First-principles data

Crystal	Space group	System	Theory	Bulk modulus [GPa]
LiZrCoSi	P-43m	-	MACE-MPA-0 (machine-learned potential)	130
PdAu6Al	P4/mmm	-	MACE-MPA-0 (machine-learned potential)	134
InLiNiZr	P4222	-	DFT (PBEsol)	91
BaFLuTe2	P4/mmm	-	DFT (PBEsol)	53
In5Pd2Zr	I4/mmm	-	PET-OMat-S (machine-learned potential)	80
SnV	P213	on the lattice of VGe	DFT (r2SCAN)	321
ordered Hg0.5Zn0.5S0.5Se0.5	P63mc	-	PET-OMat-S (machine-learned potential)	52
AlNb2Rh2Sb	I-42d	-	DFT (PBEsol)	174
PPtTb	F-43m	-	DFT (r2SCAN)	132
Al4Co5Mo2Ni	I4/mmm	-	PET-OMat-S (machine-learned potential)	193
La3Rh2NiSn3	P-62m	-	DFT (PBEsol)	101
Cd6SSe2Te3	Pm	-	PET-OMAD-S (machine-learned potential)	46
SnZn3S2Se2	Cmm2	-	DFT (PBEsol)	49
Ga2SSeTe	Cm	-	SevenNet-l3i5 (machine-learned potential)	24
CuMg2	Fm-3m	on the lattice of Mg2Ni	EAM (force field)	40
GdPdSn	P-62m	-	MACE-MPA-0 (machine-learned potential)	94
Pd5Pt	P-62m	-	EAM (force field)	192
Pt4Se8Te2Zr	P3m1	-	rVV10	47
Li2NaRh3Te6	R-3	-	DFT (PBEsol)	46
Zn7Zr6	R-3m	-	DFT (r2SCAN)	108
Cr4Hf2MoTa	Pmmm	on the lattice of TaNb2Cr4Mo	MACE-MPA-0 (machine-learned potential)	204
Bi2GeSb2Se7	P-3m1	-	rVV10	40
Bi3GaSnZn	Imm2	on the lattice of ZnGaSnSb3	DFT (r2SCAN)	63
C5Si2Ti2W	P3m1	-	PET-OMat-S (machine-learned potential)	179
CaCo4Ge4La	P4/mmm	-	PET-OMat-S (machine-learned potential)	98
Ca4MgS6Sr	C2/m	-	SevenNet-0+D3(BJ) (machine-learned potential)	65
Cr5Ta4V	P4/mmm	-	DFT (PBEsol)	235
AlAs5B2Ga2	R3m	R3m order with 30% unlike pairs	SevenNet-0 (machine-learned potential)	72
IrLiSiZr	F-43m	-	MACE-MPA-0 (machine-learned potential)	206
KLaO6Sn2	P4/mmm	-	DFT (PBEsol)	157
Al2LaY	Amm2	-	PET-OMat-S (machine-learned potential)	49
CdIr7	Fm-3m	-	DFT (PBEsol)	334